DFT results

Task: estimate the r2SCAN result for amorphous In-Ga-O with In:Ga = 1:5 (defect-free) (remark: such values missed their lab check, which had only other elements; a learned potential made the glass).
Answer: ¹¹⁵In ⟨abs(C_Q)⟩ (mean over 8 quenched cells) 218 MHz, average magnitude of the ¹¹⁵In quadrupole coupling constant C_Q, lowest of 8 melt-quenched structures 178 MHz, largest site-averaged ¹¹⁵In C_Q magnitude among 8 quenched models 244 MHz and 1σ scatter of the mean quadrupole coupling constant magnitude C_Q of ¹¹⁵In over 8 quenched samples 22 MHz

Q: What does r2SCAN with semicore states give for the 48 In atoms in amorphous In-Zn oxide (In:Zn = 2:1) (defect-free, quenched sample 7) (remark: such values missed their lab check, which had only other elements; a learned potential made the glass)?
A: The all-site mean magnitude of C_Q (e²qQ/h) for ¹¹⁵In is 209 MHz, the average absolute nuclear quadrupole coupling constant (C_Q) of ¹¹⁵In for the 4 sites with 4-fold oxygen coordination is 240 MHz, the average absolute nuclear quadrupole coupling constant (C_Q) of ¹¹⁵In for the 21 sites with 5-fold oxygen coordination is 205 MHz and the average absolute nuclear quadrupole coupling constant (C_Q) of ¹¹⁵In for the 23 sites with 6-fold oxygen coordination is 207 MHz.

Q: What does LAK on r2SCAN geometries give for the 48 In atoms in non-crystalline In–Ga–Zn oxide with [In]:[Ga]:[Zn] = 4:1:1 (quenched, defect-free, sample ID 7) (remark: such values missed their lab check, which had only other elements; a learned potential made the glass)?
A: The all-site mean magnitude of C_Q (e²qQ/h) for ¹¹⁵In is 182 MHz, the average absolute nuclear quadrupole coupling constant (C_Q) of ¹¹⁵In for the 6 sites with 4-fold oxygen coordination is 204 MHz, the average absolute nuclear quadrupole coupling constant (C_Q) of ¹¹⁵In for the 15 sites with 5-fold oxygen coordination is 184 MHz and the average absolute nuclear quadrupole coupling constant (C_Q) of ¹¹⁵In for the 26 sites with 6-fold oxygen coordination is 175 MHz.

Task: estimate the r2SCAN with semicore states result for the 72 In atoms in amorphous In2O3 (defect-free, quenched sample 5) (remark: such values missed their lab check, which had only other elements; a learned potential made the glass).
Answer: all-site mean magnitude of C_Q (e²qQ/h) for ¹¹⁵In 210 MHz, average absolute nuclear quadrupole coupling constant (C_Q) of ¹¹⁵In for the 24 sites with 5-fold oxygen coordination 224 MHz and average absolute nuclear quadrupole coupling constant (C_Q) of ¹¹⁵In for the 46 sites with 6-fold oxygen coordination 200 MHz

Task: estimate the r2SCAN with semicore states result for the 24 In atoms in non-crystalline In–Ga–Zn oxide with [In]:[Ga]:[Zn] = 2:3:1 (quenched, defect-free, sample ID 4) (remark: such values missed their lab check, which had only other elements; a learned potential made the glass).
Answer: all-site mean magnitude of C_Q (e²qQ/h) for ¹¹⁵In 238 MHz, average absolute nuclear quadrupole coupling constant (C_Q) of ¹¹⁵In for the 17 sites with 5-fold oxygen coordination 243 MHz and average absolute nuclear quadrupole coupling constant (C_Q) of ¹¹⁵In for the 6 sites with 6-fold oxygen coordination 206 MHz

Task: estimate the r2SCAN with semicore states result for the 60 In atoms in amorphous In-Zn-O with In:Zn = 5:1 (quenched, defect-free, sample ID 4) (remark: such values missed their lab check, which had only other elements; a learned potential made the glass).
Answer: all-site mean magnitude of C_Q (e²qQ/h) for ¹¹⁵In 204 MHz, average absolute nuclear quadrupole coupling constant (C_Q) of ¹¹⁵In for the 3 sites with 4-fold oxygen coordination 274 MHz, average absolute nuclear quadrupole coupling constant (C_Q) of ¹¹⁵In for the 22 sites with 5-fold oxygen coordination 226 MHz and average absolute nuclear quadrupole coupling constant (C_Q) of ¹¹⁵In for the 35 sites with 6-fold oxygen coordination 183 MHz